DFT results

Compound, Case, Theory, Remark, Result
"h-BN-like ZnO with 16.7% Mg substitution on the cation sublattice, layers constrained to be planar", "lattice-matched in plane to wurtzite (0001), biaxially strained by 0%, one SQS supercell (Zn₄₀Mg₈O₄₈)", PBEsol, not checked against measurements, lattice constant a 3.236 Å; lattice constant c 4.836 Å
polar orthorhombic (Pca21) Hf₀.₇₅Zr₀.₂₅O₂ with Sr on 3.12% of the cation sites and compensating vacancies on 1.56% of the O sites, "zero pressure, one Hf₂₃Zr₈SrO₆₃ SQS", HSE06, not checked against measurements, lattice constant a 5.263 Å; lattice constant b 5.046 Å; lattice constant c 5.091 Å